Simulation summary

formula; symmetry; case; method; remark; N↑ − N↓ in the atom's Voronoi cell [electrons]
monoclinic HfO2; P21/c, No. 14; vacancy–S defect pair (V_O–S_O), charge -1, spin 1/2, on the O site with 3 Hf at a mean 2.08 Å and the O site with 3 Hf at a mean 2.08 Å, about C1 symmetry, nucleus: Hf with 7 O at 2.07 to 2.26 Å, 3.09 Å from the atom with the most spin; r2SCAN on HSE06 geometries; this charge is never the stable one; 0.171
4H-SiC; -; Be–As defect pair (Be_Si–As_Si), 4H polytype, charge 0, spin 1/2, on the hexagonal site of Si and the quasi-cubic site of Si, about C1 symmetry, nucleus: Si with 4 C at 1.86 to 1.90 Å, 1.86 Å from the atom with the most spin, the 3rd highest in isotropic coupling's size of 3 such; DD-PBE0 on HSE06 geometries; -; 0.005